First-principles data

We ran LAK on L12 NbZn3 (Pm-3m, #221) (remark: not checked against measurements) and found that its ballistic conductance per area (across the (001) plane) is 0.489 ×10¹⁵ S/m², its ballistic conductance per area (across the (110) plane) is 0.501 ×10¹⁵ S/m², its ballistic conductance per area (across the (111) plane) is 0.473 ×10¹⁵ S/m² and its ballistic conductance per area (mean over all planes) is 0.496 ×10¹⁵ S/m².
When Li2PdAl (F-43m, #216) is calculated with HSE06 (remark: not checked against measurements), the ballistic conductance per area (across the (001) plane) is 0.942 ×10¹⁵ S/m², the ballistic conductance per area (across the (110) plane) is 0.895 ×10¹⁵ S/m², the ballistic conductance per area (across the (111) plane) is 0.917 ×10¹⁵ S/m² and the ballistic conductance per area (mean over all planes) is 0.917 ×10¹⁵ S/m².
We ran r2SCAN + spin-orbit coupling on LiPtIn2 (Fm-3m, #225) (r2SCAN structure) and found that its ballistic conductance per area (across the (001) plane) is 0.589 ×10¹⁵ S/m², its ballistic conductance per area (across the (110) plane) is 0.581 ×10¹⁵ S/m² and its ballistic conductance per area (across the (111) plane) is 0.613 ×10¹⁵ S/m².
When YPd (Cmcm, #63) (r2SCAN structure, axes a < c < b) is calculated with r2SCAN + spin-orbit coupling, the ballistic conductance per area (across the (001) plane) is 0.724 ×10¹⁵ S/m², the ballistic conductance per area (across the (100) plane) is 0.565 ×10¹⁵ S/m², the ballistic conductance per area (across the (010) plane) is 0.403 ×10¹⁵ S/m², the ballistic conductance per area (across the (110) plane) is 0.568 ×10¹⁵ S/m², the ballistic conductance per area (across the (101) plane) is 0.681 ×10¹⁵ S/m² and the ballistic conductance per area (across the (011) plane) is 0.682 ×10¹⁵ S/m².
We ran r2SCAN + spin-orbit coupling on RhHg2 (P4/mmm, #123) (r2SCAN structure) and found that its ballistic conductance per area (across the (001) plane) is 0.493 ×10¹⁵ S/m², its ballistic conductance per area (across the (100) plane) is 0.430 ×10¹⁵ S/m², its ballistic conductance per area (across the (110) plane) is 0.551 ×10¹⁵ S/m², its ballistic conductance per area (across the (101) plane) is 0.449 ×10¹⁵ S/m² and its ballistic conductance per area (across the (111) plane) is 0.429 ×10¹⁵ S/m².
When CaCu4In (F-43m, #216) is calculated with RPBE (remark: not checked against measurements), the ballistic conductance per area (across the (001) plane) is 0.599 ×10¹⁵ S/m², the ballistic conductance per area (across the (110) plane) is 0.645 ×10¹⁵ S/m², the ballistic conductance per area (across the (111) plane) is 0.636 ×10¹⁵ S/m² and the ballistic conductance per area (mean over all planes) is 0.627 ×10¹⁵ S/m².
When hafnium digermanide (Cmcm, #63) (r2SCAN structure, axes c < a < b) is calculated with LAK, the ballistic conductance per area (across the (001) plane) is 0.429 ×10¹⁵ S/m², the ballistic conductance per area (across the (100) plane) is 0.388 ×10¹⁵ S/m², the ballistic conductance per area (across the (010) plane) is 0.209 ×10¹⁵ S/m², the ballistic conductance per area (across the (110) plane) is 0.382 ×10¹⁵ S/m², the ballistic conductance per area (across the (101) plane) is 0.393 ×10¹⁵ S/m² and the ballistic conductance per area (across the (011) plane) is 0.421 ×10¹⁵ S/m².
We ran LAK on yttrium sesquicarbide (I-43d, #220) (r2SCAN structure) and found that its ballistic conductance per area (across the (001) plane) is 0.121 ×10¹⁵ S/m², its ballistic conductance per area (across the (110) plane) is 0.124 ×10¹⁵ S/m² and its ballistic conductance per area (across the (111) plane) is 0.126 ×10¹⁵ S/m².